Simulation summary

Mg₅SrSb₄ (P-3m1, no. 164) was studied in r2SCAN+rVV10, where its vibrational free energy at 50 K equals 27 meV/atom, its vibrational free energy at 100 K equals 22 meV/atom, its vibrational free energy at 200 K equals 1 meV/atom, its vibrational free energy at 298 K equals -33 meV/atom, its vibrational free energy at 600 K equals -177 meV/atom and its vibrational free energy at 1000 K equals -428 meV/atom. Within r2SCAN+U and HSE06, NiV2O6·4H2O (C2/c) is found to have a strongest infrared line wavenumber of 3441 cm^-1, a band strength A of the most intense IR absorption of 3679 km/mol, an infrared intensity sum of 20098 km/mol and a highest polar LO phonon frequency of 3646 cm^-1. GaInLa₂O₆ (P2₁/c, no. 14) was studied in DFT (r2SCAN), where its highest polar LO phonon frequency equals 621 cm^-1. Within DFT (r2SCAN), Mg4P6N12S (I-43m) is found to have a max. EO coefficient rij of 1.05 pm/V, a max. electro-optic FOM (n³r) of 7.44 pm/V, a largest electro-optic n³r normalised to the permittivity along the field of 1.01 pm/V and a refractive index of 1.921. alpha-V₂Zn₂O₇ was studied in hybrid DFT (HSE06), where its ε_inf equals 3.80, its refractive index equals 1.95, its n_max − n_min equals 0.047, its reflectance in the transparent region below the gap equals 0.104 and its electronic part of the polarisability (αel) equals 16.7 Å³ per formula unit. Within DFT (r2SCAN), Ga₂Se₃O₁₂ (R-3, no. 148) is found to have a Frohlich constant for electrons of 2.32, a binding energy of the electron polaron of 136 meV, an electron polaron mass of 0.82 m0, an αh of 9.98 and an average LO phonon energy of 57 meV. Within r2SCAN+rVV10, Zr2Se3S (Pmn21) is found to have a vibrational free energy at 50 K of 30 meV/atom, a vibrational free energy at 100 K of 26 meV/atom, a vibrational free energy at 200 K of 6 meV/atom, a vibrational free energy at 298 K of -24 meV/atom, a vibrational free energy at 600 K of -160 meV/atom and a vibrational free energy at 1000 K of -401 meV/atom. K2GeF6 (P63mc) was studied in DFT (r2SCAN), where its highest polar LO phonon frequency equals 641 cm^-1. Within DFT (r2SCAN), TiCr₂S₄ (C2/m, no. 12) is found to have a shortest Cr–S distance of 2.37 angstrom and a shortest Ti–S distance of 2.47 angstrom. Within r2SCAN+U, PtMnNi₂O₈ (P2/m, no. 10) is found to have a square root of the per-axis mean-square displacement (MSD) of Ni at 298 K of 0.058 angstrom, a square root of the per-axis mean-square displacement (MSD) of Mn at 298 K of 0.063 angstrom, a square root of the per-axis mean-square displacement (MSD) of Pt at 298 K of 0.055 angstrom and a square root of the per-axis mean-square displacement (MSD) of O at 298 K of 0.078 angstrom. Within DFT (r2SCAN), YGeF7 (P21/c) (at 600 K) is found to have a cubic anharmonic force as a percentage of the harmonic force at classical thermal displacements of 23, a Γ_4ph as a percentage of Γ_total for heat-carrying phonons of 17 and a coherences' conductivity κC as a percentage of total lattice thermal conductivity of 35. AgCaAsO₄ (Cmcm, no. 63) (at 300 K) was studied in DFT (r2SCAN), where its median heat-carrier speed in the least thermally conductive direction equals 1.7 km/s and its median lifetime of the phonons responsible for heat conduction along the hardest heat-flow direction equals 4.1 ps.